{"compound": "bare In0.5Ga0.5As(110)", "system": "surface Ga atom (bonded to 2 As, and to O of the adsorbate; 1.1 Å below the adsorbate-free surface's top heavy atom) beside reacted O3 (split into O2 (on As and Ga) and O (on As and Ga)), coverage 0.69 per nm²", "method": "r2SCAN+rVV10", "remark": "the alloy is an ordered stand-in; other products may be lower", "d_min(Ga–As) [Å]": 2.36, "d_max(Ga–As) [Å]": 2.37, "substrate–adsorbate bond distance d(Ga–O) [Å]": 1.90}
{"compound": "bare GaAs(110)", "system": "surface Ga atom (bonded to 3 As, and to N of the adsorbate; 0.2 Å below the adsorbate-free surface's top heavy atom) beside intact adsorbed Ta(NMe2)5, coverage 0.74 per nm²", "method": "r2SCAN+rVV10", "d_min(Ga–As) [Å]": 2.43, "d_max(Ga–As) [Å]": 2.52, "substrate–adsorbate bond distance d(Ga–N) [Å]": 2.03}